When ruthenium monosilicide (RuSi) [Pm-3m, #221] (shear plane (110), shear direction [1-11], remaining stresses zero) is calculated with RPBE, the shear stress (true) at 1.4% applied shear strain is 1.58 GPa, the shear stress (true) at 3.5% applied shear strain is 4.05 GPa, the shear stress (true) at 7% applied shear strain is 8.29 GPa and the shear stress (true) at 10.5% applied shear strain is 12.1 GPa.
When Al3 Pd2 [P-3m1, #164] (D5₁₃ structure, (10-11)[-12-10] shear, all other stress components relaxed) is calculated with DFT-PBEsol (remark: the indices depend on the axes' setting, which may be turned 180° about c from the usual one; past the first instability in r2SCAN), the shear stress (true) at 24.5% applied shear strain is 12.9 GPa, the shear stress (true) at 28% applied shear strain is 12.7 GPa and the shear stress (true) at 31.5% applied shear strain is 12.4 GPa.
We ran DFT-r2SCAN on Co [P63/mmc] (under a constant hydrostatic tension of 2 GPa, in shear on (0001) along [1-100], other stresses relaxed, stress and strain counted from the hydrostatic state) and found that its shear stress (true) at 1.4% applied shear strain is 1.24 GPa, its shear stress (true) at 2.4% applied shear strain is 1.45 GPa, its shear stress (true) at 3.5% applied shear strain is 1.97 GPa, its shear stress (true) at 5.2% applied shear strain is 2.78 GPa, its shear stress (true) at 6.1% applied shear strain is 3.10 GPa and its shear stress (true) at 7% applied shear strain is 3.36 GPa.
When strontium fluoride (SrF2) [Fm-3m, #225] (CaF2-type, under pure shear stress on (111) along [11-2]) is calculated with DFT-PBEsol (remark: past the first instability in r2SCAN), the shear stress (true) at 24.5% applied shear strain is 8.68 GPa, the shear stress (true) at 28% applied shear strain is 9.46 GPa and the shear stress (true) at 31.5% applied shear strain is 9.12 GPa.
When cobalt disilicide (CoSi2) [Fm-3m, #225] (fluorite structure, P = −2 GPa, (001)[110] shear, remaining stress components relaxed, shear stress and strain measured from the hydrostatically stretched reference) is calculated with RPBE (remark: past the first instability in r2SCAN), the shear stress (true) at 31.5% applied shear strain is 21.0 GPa, the shear stress (true) at 35% applied shear strain is 21.9 GPa, the shear stress (true) at 38.5% applied shear strain is 21.8 GPa and the shear stress (true) at 42% applied shear strain is 20.7 GPa.
We ran DFT-r2SCAN on Mo3Al [Pm-3n] (Cr3Si-type structure, in shear on (001) along [010], other stresses relaxed) and found that its shear stress (true) at 21% applied shear strain is 20.0 GPa, its shear stress (true) at 24.5% applied shear strain is 22.0 GPa, its shear stress (true) at 28% applied shear strain is 23.4 GPa, its shear stress (true) at 31.5% applied shear strain is 24.1 GPa, its shear stress (true) at 35% applied shear strain is 24.0 GPa and its shear stress (true) at 38.5% applied shear strain is 23.3 GPa.
When zirconium nitride (ZrN) [Fm-3m, #225] (shear plane (110), shear direction [1-10], remaining stresses zero) is calculated with DFT-r2SCAN (remark: past the first instability in r2SCAN), the shear stress (true) at 14% applied shear strain is 25.0 GPa, the shear stress (true) at 17.5% applied shear strain is 26.3 GPa, the shear stress (true) at 18.8% applied shear strain is 26.3 GPa, the shear stress (true) at 21% applied shear strain is 26.2 GPa and the shear stress (true) at 24.5% applied shear strain is 25.0 GPa.
We ran DFT-PBEsol on zinc oxide (ZnO) [P6_3mc, #186] (hexagonal wurtzite, hydrostatic pressure held at 4 GPa, shear in the (0001)[1-100] system, other stresses kept at their hydrostatic values, stress and strain zeroed after pressurization) and found that its shear stress (true) at 21% applied shear strain is 5.82 GPa, its shear stress (true) at 24.5% applied shear strain is 6.39 GPa, its shear stress (true) at 28% applied shear strain is 6.79 GPa, its shear stress (true) at 31.5% applied shear strain is 7.00 GPa, its shear stress (true) at 35% applied shear strain is 6.88 GPa and its shear stress (true) at 38.5% applied shear strain is 6.07 GPa.
When aluminum phosphide (AlP) [F-43m, #216] (shear plane (111), shear direction [11-2], remaining stresses zero) is calculated with DFT-r2SCAN, the shear stress (true) at 42% applied shear strain is 8.00 GPa, the shear stress (true) at 45.5% applied shear strain is 7.99 GPa and the shear stress (true) at 49% applied shear strain is 7.60 GPa.
We ran RPBE on aluminum nitride (AlN) [F-43m, #216] (shear plane (111), shear direction [1-10], remaining stresses zero) and found that its shear stress (true) at 21% applied shear strain is 11.9 GPa, its shear stress (true) at 24.5% applied shear strain is 12.8 GPa, its shear stress (true) at 28% applied shear strain is 13.5 GPa, its shear stress (true) at 31.5% applied shear strain is 13.7 GPa, its shear stress (true) at 33.2% applied shear strain is 13.6 GPa and its shear stress (true) at 35% applied shear strain is 12.9 GPa.